Hf5 Rh4 Ti1 (space group P4/mmm, #123) by rSCAN (remark: doubtful: it includes the strain energy of another functional's geometry) => heat of formation -0.74 eV atom⁻¹
C8H7NO2 (space group P21, #4) by rVV10 => orientationally averaged effective hole mass (harmonic average) 2.264 m₀
CaV2O6 (space group C2/m), -1.5% uniaxial strain along [010], other dimensions held by GGA-PBEsol (remark: doubtful) => electron band mass 4.43 m₀
Ba3Y4O9 (space group R3), +2% biaxial strain in the (10-10) plane, other dimensions held by GGA-PBEsol => electron band mass 0.50 m₀
Cd7 S6 Se2 Zn1 (space group P3m1, #156) by HSE => volume per atom 25.7 A^3/atom
Co3 Mn1 Ni3 Ru1 (space group Amm2, #38) by GGA-PBEsol => density 9.709 g cm⁻³, nearest-neighbor distance averaged over all atoms 2.456 Å, unit cell dimension a 3.567 Å, lattice constant b 6.996 Å, unit-cell parameter c 6.977 Å, avg. NN distance at the Ru site (12 neighbors) 2.488 Å
Ag3AsS4 (space group Pmn21), +2% biaxial strain in the (100) plane by r²SCAN => orientationally averaged effective hole mass (harmonic average) 0.910 m₀, strain-induced change in total energy 4.240 meV atom⁻¹, mean in-plane stress σ∥ (positive = tensile) 1.533 GPa
Al1 N2 Sc1 (space group R-3m, #166) by HSE => calculated energy gap 1.89 eV
Co4 Mn1 Ni1 (space group P2/m, #10), on the lattice of MnCo4Pd by PBEsol+DMFT => calculated energy gap 0.00 eV
Y5Ti3N8 (space group R-3m), -0.8% uniaxial strain along [1-100] by GGA-PBEsol => calculated energy gap 0.00 eV
Pt3 Ru1 (space group P4/nmm, #129), at 10 GPa by BEEF-vdW => near-Fermi-level density of states (DOS, window half-width ≈ 0.2 eV) 1.323 states/eV per atom
Nb4Mo (space group R-3m) by GGA-PBEsol => volume per atom 17.0 A^3/atom